## rhombohedral ordered NaTa₀.₅Nb₀.₅O₃ [R3], -1.5% biaxial strain parallel to (0001)
DFT (PBE) results
lowest optical phonon frequency at Γ (imaginary shown as negative): 95.08 cm-1